Simulation summary

According to SCAN, HfS<sub>4</sub>Sn in Pc, #7 has an electron effective mass m* of 0.54 mₑ. According to PET-MAD-S 1.6 (machine-learned potential), CdZnO2 in R3m has an atomic volume of 13.9 Å³/atom.